First-principles data

monoclinic HfO2, defect pair of a zirconium substitutional on hafnium and interstitial hydrogen, net spin 1 μB at charge 0 and 0 μB at charge -1, in a metastable form at charge -1; DD-r²SCAN (remark: one charge is never the lowest (negative U)); charge-state transition level (0/-) referenced to the VBM 6.13 eV; charge-state transition level (0/-) under the CBM 0.45 eV
cubic O3Y2, calcium substitutional on yttrium, on the 8a site with 6 O neighbours at a mean 2.28 Å, with the pure elements as reservoirs; rev-vdW-DF2 with HSE06 band edges (remark: not checked against measurements); formation energy with the Fermi level at midgap 2.17 eV; equilibrium charge state for a mid-gap Fermi level -1 e
diamond cubic Si, defect pair of arsenic on a lattice site and zinc on a lattice site, charge +1, spin 1, about C3v symmetry, nucleus: Si with 4 Si at 2.35 to 2.36 Å, 5.95 Å from the atom with the most spin, mean of 3 alike; HSE06 (remark: the ground state is unsure; probably depends on the cell's size; the isotropic part lacks core polarization); smallest-magnitude principal value of the ²⁹Si hyperfine tensor -1.19 MHz; intermediate-magnitude principal value of the ²⁹Si hyperfine tensor -1.35 MHz; largest-magnitude principal component of A(²⁹Si) -6.81 MHz
BN in F-43m, C on B's site next to interstitial H, in its lowest form at each charge; HSE06 (remark: not checked against measurements); ε(+1/0) − E_VBM at ΔV/V = -1.5% (hydrostatic) 2.650 eV; ε(+1/0) − E_VBM at ΔV/V = +1.5% (hydrostatic) 2.605 eV; E_v-referenced +1/0 charge-state transition energy at -2% biaxial strain in the (001) plane, most favourable orientation 2.557 eV; E_v-referenced +1/0 charge-state transition energy at +2% biaxial strain in the (001) plane, most favourable orientation 2.388 eV; (+1/0) charge transition level above the VBM at -1% strain under uniaxial stress along [110], most favorable defect orientation 2.558 eV; (+1/0) charge transition level above the VBM at +1% strain under uniaxial stress along [110], most favorable defect orientation 2.538 eV
amorphous Si3N4 with 4.3 NH2 and 4.3 NH per nm², reaction N-H* + HfCp(OMe)3 → N-Hf(OMe)3* + CpH (HfCp(OMe)3 = (cyclopentadienyl)trimethoxohafnium), 1.16 nm² cell; r²SCAN+rVV10 (remark: this method missed its lab check on barriers; its edge-sharing tetrahedra may be unusually reactive; one patch of a glass that a learned potential made; the slab has a lower form); transition-state energy relative to the adsorbed state 1.31 eV; transition-state energy relative to the separated reactants -0.01 eV
a free-standing (011) film of 8 cation layers cut from monoclinic (P21/c) ZrO2, with 1 × (O replaced by 2 Cl) on each face per 38 Å² cell; one-shot HSE06 on r²SCAN+rVV10 orbitals and geometries (remark: not checked against measurements); γ_surf (mean of both faces, relative to the crystal and free HCl and H2O at 0 K) 0.39 J/m2; excess energy over the bulk monoclinic (P21/c) polymorph and free HCl and H2O molecules at 0 K 114.0 meV per cation; ΔE_rxn per O exchanged for 2 Cl (clean-slab reference, HCl consumed, H2O formed, negative if favored) -2.607 eV; ionization energy shift with respect to the bare film (referenced to the bulk band edge, average of both faces) 2.45 eV
atomic I adsorbed on Ni/Si-terminated NiSi(111); optB88-vdW//rev-vdW-DF2 (remark: the same calculation in rev-vdW-DF2 missed its lab check); surface binding energy of the adsorbate, E_b (negative if bound) -2.80 eV; formation energy w.r.t. HI(g) + H2(g) -1.72 eV
wurtzite GaN, ruthenium substitutional on gallium, charge +1, atom: N with 1 Ru at 1.95 Å and 3 Ga at 1.98 to 1.99 Å, 1.9 Å from the defect; PBEsol ΔSCF on r²SCAN geometries (remark: such values missed their lab check); N 1s core-level shift relative to the perfect crystal 0.82 eV
Cu(111) (clean surface), reaction HCOOH → CHO2* + H* (by C-H scission), 0.88 nm² cell; r²SCAN+rVV10; d_TS(C–H) of the bond cleaved in the reaction 1.46 Å; lower bound on the saddle-point imaginary frequency 938 1/cm
cubic Mg3Ru2 in P4_132, r2SCAN structure; PBEsol + Boltzmann transport with a constant mean free path (remark: not checked against measurements); orbital MR (B ⊥ I, Bλ = 100 T nm, three-axis average) 0.82 %; orbital MR (B ⊥ I, Bλ = 1000 T nm, three-axis average) 39 %; ordinary (orbital) longitudinal magnetoresistance averaged over three axes at a field–mean-free-path product of 100 T nm 0.52 %; ordinary (orbital) longitudinal magnetoresistance averaged over three axes at a field–mean-free-path product of 1000 T nm 13 %
amorphous SiO2 with 4.1×10¹⁴ OH/cm², reaction (O)2Hf(NEtMe)2* + H2O → (O)2Hf(NEtMe)(OH)* + HNEtMe (co-reactant's ligand exchange; following O-H* + Hf(NEtMe)4 → O-Hf(NEtMe)3* + HNEtMe and then O-H* + O-Hf(NEtMe)3* → (O)2Hf(NEtMe)2* + HNEtMe; the grafted Hf is bonded to two O of the surface), 1.45 nm² cell; r²SCAN+rVV10 (remark: one patch of a glass that a learned potential made; the reference surface relaxed to a lower form); ZPE contribution to the surface reaction barrier E_a, referenced to the adsorbed reactant -0.10 eV; ZPE correction to the transition state energy, referenced to the separated reactants 0.02 eV; ΔZPE_ads before reaction 0.12 eV; zero-point vibrational energy (ZPVE) correction to the reaction energy between separated reactants and separated products 0.08 eV
amorphous In-Ga-Zn oxide (In:Ga:Zn = 4:2:3), O atom (neighbours Ga at 1.86 Å (which has 4 O), Ga at 1.94 Å (6 O), Zn at 1.98 Å (4 O), In at 2.40 Å (6 O); 3.49 Å from the defect) at interstitial H (charge -1; as H on metal; nearest metals Zn at 1.7 Å, In at 2.0 Å, Ga at 2.5 Å, Zn at 3.0 Å and In at 3.1 Å); r²SCAN ΔSCF (remark: not checked against measurements; a learned potential made the glass; usually not the lowest form at this charge; includes a lasting rearrangement of the glass; without the cell's charged background, about 0.2 eV higher per unit of positive charge); oxygen 1s core-level binding energy minus its mean value in the film without defects 0.36 eV